First-principles data

ScGe, (001)-oriented film, thickness ≈ 10 Å, Lu substituted for the outermost Sc
functional: DFT (PBEsol)
average nearest-neighbor distance: 2.721 Å
vertical height h between the lowest and highest atoms: 7.808 Å
distance from a substituted site to the nearest host atom in the film: 2.757 Å

(010)-oriented SnIn₂PdPt₂Y₃ surface (Amm2), 6.6-Å-thick slab
functional: DFT (r2SCAN)
average nearest-neighbor distance: 2.808 Å
extent of the slab's atomic coordinates along the surface normal: 5.048 Å
smallest interatomic separation: 2.690 Å